First-principles data

GaMnFe$_{2}$ (Fm$\bar{3}$m); PBEsol; ΔE$_{f}$: -0.09 eV per atom